First-principles data

TaRh6Pt5 (space group Cmmm) by PBEsol (remark: without LO-TO splitting) -> highest zone-center phonon frequency 218 cm⁻¹